DFT results

At the rev-vdW-DF2 level, an atomically thin sheet of GeSb4SnTe8 (P2/m) (layer number N = 1) shows a CBM depth below vacuum of 4.38 eV. According to GGA-PBE, the (100) surface of Si5C (Imm2) (3.5 Å film) has a CBM depth below vacuum of 4.32 eV. According to r2SCAN+rVV10, an atomically thin sheet of MoSTe3W (Cm) (3 ML) (remark: doubtful) has a CBM depth below vacuum of 4.80 eV. According to PBE0@PBE, a S-for-Se substitution (6-fold site) in a sheet of Sb4Se3Te3 (site fraction 1/6) has a CBM depth below vacuum of 4.14 eV. At the HSE06@PBE level, a (11-20)-oriented NaS2Y surface (R-3m) (8.0 Å thick) shows a CBM depth below vacuum of 2.10 eV. At the HSEsol level, a film with its surfaces parallel to the (100) planes of O2Ti (film thickness ~9 Å) shows a CBM depth below vacuum of 4.89 eV. At the LDA level, an atomically thin sheet of GaIn3Se2Te2 (Cm) (layer number N = 1) (remark: doubtful) shows a CBM depth below vacuum of 4.46 eV. According to LAK, the (001) surface of galena (PbS) (5.9 Å thick) has a CBM depth below vacuum of 2.42 eV. In the lab, PbS (Fm-3m) shows an electron affinity of 4.6 eV (300 K). According to HSE06@PBE, an atomically thin sheet of HfSe4Sn (C2/m) (layer number N = 1) has a CBM depth below vacuum of 4.89 eV. According to r2SCAN+rVV10, an atomically thin sheet of ClNZr (R-3m) (2 ML) has a CBM depth below vacuum of 4.74 eV. According to r²SCAN, the (010) surface of LiBO2 (P21/c) (4.4 Å film) has a CBM depth below vacuum of 1.69 eV. According to HSE06@PBE, a (0001)-oriented beta-N4Si3 surface (P6_3/m) (5.9 Å thick) has a CBM depth below vacuum of 3.41 eV. In the lab, N4Si3 (amorphous) shows an electron affinity of 2.1 eV. According to HSE06, a (010)-oriented Pb5S4Te surface (C2/m) (4.3 Å thick) has a CBM depth below vacuum of 2.98 eV. According to GGA-PBEsol, a (110)-oriented CaO6V2 surface (C2/m) (10.4 Å thick) has a CBM depth below vacuum of 4.88 eV. According to r2SCAN+rVV10, an atomically thin sheet of MoTe4W (Cm) (4 ML) (remark: doubtful) has a CBM depth below vacuum of 4.00 eV. At the GGA-PBE level, the (11-20) surface of GeSi2 (P3m1) (5.9 Å film, hydrogen-capped) shows a CBM depth below vacuum of 3.28 eV.